formula, space group, system, method, remark, surface energy γ [J/m²]
MnCO₃ (manganous carbonate), "P2/c, No. 13", "(001) facet, 11.6 Å thick layer", MS-B86bl, not the ground state; doubtful: it includes the strain energy of another functional's geometry, 0.26
Mo3Pt2N, P4132, "(001) surface, 3.4 Å film", MACE-MPA-0 (machine-learned potential), -, 2.35
CoNiSi, Pnma, "(001) surface, 10.5 Å film", DFT-LDA, doubtful: it includes the strain energy of another functional's geometry, 2.80
Al₂CuPt₃, "P4/mmm, No. 123", "(110) facet, 4.0 Å thick layer", r2SCAN+SOC, doubtful: it includes the strain energy of another functional's geometry, 1.71
AsScSr, "I4/mmm, No. 139", "(100) facet, 4.4 Å thick layer", r2SCAN+SOC, doubtful: it includes the strain energy of another functional's geometry, 0.81
AuRbSe, "Cmcm, No. 63", "(100) facet, 10.1 Å thick layer", GGA-PBEsol, -, 0.18
AgCu5, Cmmm, "(010) surface, 16.4 Å film", HISS, doubtful: it includes the strain energy of another functional's geometry, 1.49
CaAuBiSe3, P21/m, "(010) surface, 6.0 Å film", GGA-PBEsol, -, 0.50
As₅ScY₄, "I4/m, No. 87", "(100) facet, 9.0 Å thick layer", r²SCAN, -, 1.02
Cd₂OSe, "Cmc2₁, No. 36", "(100) facet, 9.3 Å thick layer", r²SCAN, -, 0.56
GaSeZr, "P4/nmm, No. 129", "(100) facet, 9.1 Å thick layer", r2SCAN+rVV10, doubtful: it includes the strain energy of another functional's geometry, 1.65
As₂CoO₆, "P3̄1m, No. 162", "(101̄1) facet, 12.1 Å thick layer", r2SCAN+rVV10, not the ground state; doubtful: it includes the strain energy of another functional's geometry, 1.26